Simulation summary

## ordered W<sub>0.5</sub>Mo<sub>0.5</sub> in #12, using the TaMo cell parameters
r2SCAN results
calculated energy gap: 0.0 eV

## Ag1 Co1 Mg2 in #123
PBEsol results
calculated energy gap: 0.0 eV

## Ca2 Li1 P1 Se1 in #123
evGW0@r2SCAN results
calculated energy gap: 2.8 eV

## S3 Se3 Sn2 Ti1 in #156, pressure: 0.5 GPa
GLLB-SC results
calculated energy gap: 0.8 eV

## C7 Si4 Ti3 in #160, (10-10) in-plane biaxial strain of -2%
r2SCAN+D3(BJ) results
calculated energy gap: 1.0 eV

## ordered Cd<sub>0.75</sub>Hg<sub>0.25</sub>S<sub>0.25</sub>Te<sub>0.75</sub> in #160
TASK results
calculated energy gap: 0.8 eV

## 8H-ZnS
HSE06 results
calculated energy gap: 3.4 eV
measured: band gap 3.83 eV (8H)

## Ga1 Nb1 Pt1 in #216
SCAN results
calculated energy gap: 0.8 eV